Computed values

formula & space group & system & method & remark & result \\
\hline
GaMe3 adsorbed on AlN(10-10), with one OH on each top Al and one H on each top N & - & coverage 1.08 per nm², intact & r2SCAN+rVV10 & the surface is metastable, as it has a lower form & net charge of the adsorbed species by Bader partitioning -0.05 e; change in vacuum level on adsorption 0.57 eV \\
(0001) surface of fluorinated α-Al$_{2}$O$_{3}$, 15.3 F atoms/nm² & - & ligand transfer F* + AlCl(CH3)2 → CH3* + AlFCl(CH3), which hands CH3 to a top Al atom (originally bonded to 3 O and 3 F; already with 2 CH3 in place of as many F), 1.37 nm² cell & r2SCAN+rVV10 & this method missed its lab check on barriers; a higher saddle may lie on the way; a lower path may exist; a surface atom is also pulled from its site; other bonds change too & ΔE‡ relative to the adsorbed state 1.13 eV; energy of the transition state relative to the isolated reactants 0.67 eV; reverse reaction barrier with an intermediate as the initial state 0.25 eV; effective activation energy E$_{a}$,eff (largest uphill climb from any state to a later one, desorption included) 2.24 eV \\
hydroxylated bixbyite Y2O3(111), with 3.1 bridging OH per nm², after adsorbing 2.1 HCl per nm² & - & removal of one surface atom as H2O(g), 1.94 nm² cell & r2SCAN+rVV10 & not checked against measurements; a rebuilt layer, which a real surface needn't reach; an upper bound & E$_{removal}$ (easiest site found, any ligands from the surface) 2.17 eV \\
vacant O site in amorphous In–Ga–Zn oxide (In:Ga:Zn = 4:1:1) & - & 174-atom sample no. 4 & HSE06 (relaxed in HSE06) + transition-state theory with r2SCAN prefactors & a learned potential made the glass; not checked against measurements; corrected for the glass's own relaxation & log10 D$_{0}$ (cm²/s), q = +2, 100–400 °C -0.1 \\
zincblende CdTe & - & tin dopant on a cadmium site (SnCd), charge +2, atom: Te with 1 Sn at 2.81 Å and 3 Cd at 2.96 Å, 2.8 Å from the defect & HSE06 ΔSCF on r2SCAN geometries & such values missed their lab check, which had only other elements & Te 3d core-level binding energy shift from the defect-free crystal 1.11 eV \\
Rh in place of one Mo atom 2.5 Å below the Mo(111) surface & - & - & RPBE on rescaled rev-vdW-DF2 geometries & the same calculation in rev-vdW-DF2 missed its lab check on pure metals & substitutional formation energy E$_{form}$ (Rh supplied by solid rhodium, Mo removed to solid molybdenum) 0.62 eV; segregation energy ΔE$_{seg}$ referenced to a like site 5.2 Å beneath the surface (negative values favour this site) -0.01 eV \\
splitting of an acac ligand from adsorbed Rh(acac)3, giving adsorbed Rh(acac)2 and co-adsorbed acac, on the rhodium (211) surface precovered with 0.6 CH$_{3}$ per square nanometre & - & 1.78 nm² cell, acac: acetylacetonate & r2SCAN+rVV10//rev-vdW-DF2 & the same calculation in rev-vdW-DF2 missed its lab check on clean surfaces' barriers; the energy of spin polarization is rev-vdW-DF2's; DFT didn't follow the whole path; the slab's lower magnetic state isn't used; the clean surface's value is doubtful & transition-state destabilization relative to the clean surface, both energies referenced to the gas (positive = less stable) 0.01 eV \\
bare rutile TiO2(110) & - & surface Ti atom (bonded to 5 O, and to N of the adsorbate; 1.2 Å below the adsorbate-free surface's top heavy atom; one of 2 alike) beside reacted Hf(NMe2)4 (split into C6H18HfN3 (on O and Ti) and C2H6N (on Ti)), coverage 0.87 per nm² & r2SCAN ΔSCF on r2SCAN+rVV10 geometries & its lab check passed, but had no case like this; other products may be lower; less sure for a transition metal in a compound & initial-state component of the Ti 2p3/2 binding energy shift with respect to the substrate line 0.17 eV \\
amorphous phase of In-Ga-Zn-O with 1:1:2 cation stoichiometry & - & O atom (neighbours Zn at 1.87 Å (which has 3 O), Zn at 1.96 Å (4 O), Zn at 1.97 Å (5 O), In at 2.26 Å (5 O); 2.96 Å from the defect) at an O vacancy (charge +2; the missing O was bonded to 1 Ga and 2 Zn; nearest metals Zn at 2.4 Å, Zn at 2.5 Å, Ga at 3.0 Å, Zn at 3.1 Å and Ga at 3.3 Å), 1 eV broadening, energy scale calibrated to ZnO's measured peak & LAK with a full core hole on r2SCAN geometries & such values missed their lab check; a learned potential made the glass & photon energy at which the O K-edge absorption cross section first reaches 0.25 Mb 531.45 eV; center of gravity of the O K-edge absorption from 528 to 548 eV 538.76 eV; energy of the 1st of 3 peaks in the oxygen K-edge X-ray absorption spectrum 534.7 eV; absorption peak position E$_{peak}$ at the O K edge (peak 2 of 3) 539.8 eV; O K-edge XANES peak position (peak 3 of 3) 544.2 eV \\
tetragonal (P42/nmc) HfO2 with Mg on 3.12% of the cation sites and Nb on 6.25% of the cation sites & - & stress-free, one quasi-random Hf29Nb2MgO64 cell & r2SCAN+rVV10 & the cell is held, and may deform if free & effective IR-active phonon frequency 159 cm⁻¹ \\
transition state of the gas-phase protolysis MnCp2 + HCl → MnCpCl + CpH & - & sextet path & ωB97X-D3(BJ) & - & imaginary frequency magnitude 55 cm⁻¹; q$_{Hirshfeld}$ (first reactant fragment) -0.07 e; integrated spin density on the atoms of reactant 1 4.94 \\
wurtzite Al0.75Sc0.25N with Zr on 6.25% of the cation sites and compensating vacancies on 2.08% of the cation sites & - & (0001) film at 0% biaxial strain, one quasi-random Al32Sc12Zr3N48 cell, uniform polarization reversal through the layered hexagonal structure & r2SCAN & not checked against measurements & energy barrier to polarisation reversal, ΔE$_{b}$ 211.2 meV per formula unit; energy of the polarization-reversed state with respect to the starting state, for a fixed dopant arrangement 9.2 meV per formula unit; ferroelectric polarization P$_{s}$ along c, half of the total reversal 2P_s 102.4 μC/cm² \\
amorphous gallium-zinc oxide (5:1 Ga:Zn) & - & O atom (bonded to 3 Ga; 2.66 Å from the defect) at an O vacancy (charge 0; the missing O was bonded to 3 Ga; nearest metals Ga at 1.3 Å, Ga at 1.4 Å, Ga at 3.0 Å, Ga at 3.2 Å and Ga at 3.5 Å) & HSE06 on r2SCAN geometries & such values missed their lab check; a learned potential made the glass; includes a lasting rearrangement of the glass & nuclear quadrupole coupling constant C_Q of ¹⁷O 6.74 MHz \\
short-circuited Mo(110)/Pca2_1-Hf$_{0.5}$Zr$_{0.5}$O$_{2}$(001)/Mo(110) heterostructure & - & 8 cation planes thick, ordered alloy, bcc Mo strained to fit the film, single domain, polarization counted from cubic fluorite, with Sn in place of all the outermost cations at its top interface, polarized toward the top interface & PBEsol on r2SCAN+rVV10 geometries & not checked against measurements; an interface reacted & electron barrier shift ΔΦ$_{e}$ at the upper interface (nonstoichiometric minus stoichiometric) 0.28 eV \\
aqueous oxidation of the Si-Si bond of SiH(OSiH3)2-SiH3 (a cluster model of silicon's native oxide) by H2O2 with F⁻ & - & 3 further explicit waters, etchant at 1 mol/L, its parts already together, multistep oxidation & ωB97M-V/SMD//B3LYP-D4 & this method missed its lab check & ΔG of the reactant complex vs. separated reactants (25 °C) 32.4 kJ/mol; G(TS1) − G(separated reactants) for Si–O bond formation with H transfer at 25 °C 44.4 kJ/mol; G(adduct intermediate) − G(separated reactants) at 25 °C 36.5 kJ/mol; free energy of the second transition state (formation of the Si-O bond with cleavage of the Si-Si and O-O bonds) with respect to the isolated reactants at 25 °C 73.4 kJ/mol; Gibbs free energy of the product complex relative to the separated reactants at 25 °C -515.4 kJ/mol \\
the second transition state in the aqueous cleavage of the Si-O bond of Si(OH)3-OH by OH⁻ with N(CH3)4⁺ & - & 3 further explicit waters, etchant at 1 mol/L, its parts already together, associative path; at this point: Si-O breaks & ωB97M-V/SMD//B3LYP-D4 & - & WBI(Si–O_leaving) 0.21; IAO charge on the central Si atom 1.89 e; charge of the departing O atom in the intrinsic atomic orbital basis -0.90 e \\
bare, unpassivated (100) MgO & - & surface Mg atom (bonded to 4 O, and to F of the adsorbate; 0.1 Å below the adsorbate-free surface's top heavy atom) beside reacted hexafluorobutadiene (split into C4F5 (on Mg and O) and F (on Mg)), coverage 0.71 per nm² & r2SCAN on r2SCAN+rVV10 geometries & other products may be lower & ground-state QTAIM charge of Mg 1.68 e; Bader charge on Mg in the core-hole state, including the charge of the hole 2.27 e \\
Bi/1T-ZrS$_{2}$ monolayer (single adatom) & - & - & PBEsol & the same calculation in r2SCAN+rVV10 missed its lab check on barriers & adatom migration barrier for hopping in the most favorable direction 0.413 eV \\
Mg at the Ir(111)/TiN(111) coincidence interface with N-terminated TiN & - & one solute atom per 1.02 nm², matched at 16:13 surface cells, rotated by 13.9°, TiN strained by 0.8% and 0.8% & RPBE & the same calculation in r2SCAN missed its lab check; an idealized interface, with no sites tried inside the TiN & ΔW$_{sep}$ per solute atom (Rice-Wang), solute on the TiN fracture surface, negative for embrittlement 0.04 eV \\
pristine hexagonal La$_{2}$O$_{3}$(0001) & - & surface O atom (bonded to O and 3 La; 1.4 Å below the adsorbate-free surface's top heavy atom) beside reacted ClF3 (split into ClF (on La) and 2 × F (on La)), coverage 0.83 per nm² & r2SCAN on r2SCAN+rVV10 geometries & other products may be lower; a little less sure, as it converged slowly & Bader charge on O in the core-hole state, including the charge of the hole -0.46 e \\
monoclinic Ga$_{2}$O$_{3}$ & - & calcium–gallium defect pair (Ca$_{\mathrm{Ga}}$–Ga$_{\mathrm{i}}$), charge 0, on the Ga site with 6 O at 1.94 to 2.07 Å, atom: O with 2 Ga at 1.79 to 1.86 Å and 1 Ca at 2.17 Å, 2.2 Å from the defect & r2SCAN ΔSCF & such values missed their lab check & O 1s core-level shift relative to the same site in the perfect crystal -0.93 eV; O 1s XPS chemical shift vs. the mean of all oxygen sites in the defect-free crystal -1.15 eV; O 1s initial-state CLS vs. the equivalent site in defect-free bulk -1.06 eV; core-hole screening component of the oxygen 1s XPS chemical shift vs. the same crystallographic site in the defect-free crystal 0.13 eV \\
reactant complex of the gas-phase protolysis Cu(dmap)2 + CH3OH → Cu(CH3O)(dmap) + Hdmap & - & doublet; Hdmap: 1-dimethylamino-2-propanol, dmap: 1-dimethylamino-2-propoxide & ωB97X-D3(BJ) & - & Cu-O bond length (bond that breaks during the reaction) 1.91 Å; Mayer bond order of the reaction's scissile Cu–O bond 1.08; H-O bond length (bond that breaks during the reaction) 0.99 Å; Mayer bond order of the reaction's scissile H–O bond 0.88; Cu-O internuclear distance for the bond formed in going from reactants to products 3.14 Å; copper-oxygen bond order from Mayer analysis for the bond that the reaction forms 0.04 \\
gas-phase dissociative electron attachment e⁻ + W(C2Me2)(CO)5 → W(C2Me2)(CO)4⁻ + CO & - & C2Me2: 2-butyne & ωB97M-V//ωB97X-D3(BJ) & not checked against measurements & thermochemical threshold E$_{th}$(0 K) -0.17 eV \\
amorphous In-Ga-Zn oxide (In:Ga:Zn = 3:2:1) & - & O atom (neighbours Zn at 1.94 Å (which has 4 O), In at 2.09 Å (5 O), In at 2.10 Å (5 O)), defect-free, quenched sample 2, 1 eV broadening, energy scale calibrated to ZnO's measured peak & r2SCAN with a full core hole & not checked against measurements; a learned potential made the glass & X-ray absorption cross-section σ at O K-edge peak 1 of 4 1.05 Mb; σ$_{abs}$ at O K-edge peak 2 of 4 0.72 Mb; peak absorption cross section σ$_{peak}$ at the oxygen K edge (3rd peak out of 4) 0.65 Mb; σ$_{peak}$ (O K-edge, peak 4 of 4) 0.37 Mb \\
interstitial H in amorphous In-Hf-Zn-O with an In:Hf:Zn atomic ratio of 3:1:2 & - & 145-atom sample no. 4, Fermi level at the conduction band minimum, against ½H2 & r2SCAN & a learned potential made the glass; the activation energy is too high, to judge by measurements on In-Ga-Zn oxides & formation energy of the most stable site plus percolation barrier for migration, charge +1 0.33 eV \\
the reaction Co(EtCp)2* → Co(cyclo[C(CHCH3)CHCHCHCH])(EtCp)* + H* on Si-terminated CoSi2(111) precovered with 2.0 (EtCp) per nm² & - & 1.49 nm² cell & RPBE//rev-vdW-DF2 & the layer rearranges into a higher form than its reference, and a lower one may exist; the search may have missed a lower arrangement of the layer & TS energy vs. gas-phase reactant 2.88 eV; transition-state destabilization relative to the clean surface, both energies referenced to the gas (positive = less stable) 1.85 eV \\
4H-SiC & P63mc & B on C's site next to Mg on Si's site, on the quasi-cubic site of C and the quasi-cubic site of Si, net spin 1 μB at charge -2 and 0 μB at charge -3 & HISS & the pair isn't bound at some charges; this method missed its lab check & (3−/2−) CTL above the VBM 3.49 eV; (3−/2−) CTL below the CBM 0.19 eV \\
W & Im-3m & randomly placed Re atoms on W sites, 25.0 per 100 lattice sites & PBEsol & - & typical Re–Re NN distance 2.74 Å; typical nearest-neighbor distance from Re to W 2.69 Å; typical W–W NN distance 2.69 Å \\
H$_{3}$O⁺-assisted cleavage of the Si–N bond by H$_{3}$PO$_{4}$ in water for the Si(CH$_{3}$)(NH$_{2}$)$_{2}$-NHSiH$_{3}$ cluster model of SiCN & - & 3 further explicit waters, etchant at 1 mol/L, its parts already together, associative path & ωB97M-V/SMD//B3LYP-D4 & this method missed its lab check & electronic energy of the product complex relative to the isolated reactants -162.6 kJ/mol \\
amorphous HfO2 on monolayer WS2 & - & interstitial H (charge +1; 0.5 Å into the amorphous HfO2 from the interface; nearest its centre are H at 0.0 Å, O at 1.0 Å and O at 2.3 Å) in a stack & PBEsol on HSE06+D3(BJ) geometries & atoms' shifts narrowly missed their lab check; one small model of the interface & O 1s ΔBE due to the defect (initial state, single atom, r = 1.0 Å from the defect centre) 1.41 eV; O 1s ΔBE due to the defect (initial state, single atom, r = 2.3 Å from the defect centre) 0.35 eV; S 2p ΔBE due to the defect (initial state, single atom, r = 2.4 Å from the defect centre) 0.20 eV; Hf 4f ΔBE due to the defect (initial state, single atom, r = 2.8 Å from the defect centre) -0.02 eV; Hf 4f ΔBE due to the defect (initial state, single atom, r = 2.9 Å from the defect centre) 0.58 eV; S 2p ΔBE due to the defect (initial state, single atom, r = 2.9 Å from the defect centre) 0.06 eV \\
bare Al(111) slab & - & Cl atom (in Cl4Ta; bonded to Ta, and to Al of the surface; one of 2 alike) of the adsorbed product of the step TaCl5 → TaCl4* + Cl*, coverage 0.91 per nm² & PBEsol ΔSCF on r2SCAN+rVV10 geometries & not checked against measurements; the product may have lower forms & ΔE$_{B}$(Cl 2p3/2) + Φ(adsorbate-free surface), relative to the average over 5 Cl bonded to Ta in gaseous TaCl$_{5}$ -2.71 eV \\
GeSe glass & - & reaction Ge-Se + CH3OH → Ge-OCH3 + H-Se of one molecule with one Ge-Se bond, mean over 3 typical bonds & rev-vdW-DF2 on r2SCAN+rVV10 geometries & barely checked against measurements; a learned potential made the glass; probably about 0.2 eV too low, to judge by coupled cluster on molecules; many such bonds gave no path; at some sites a higher saddle may lie on the way & activation energy relative to the molecule's lowest-energy state next to the bond 2.09 eV \\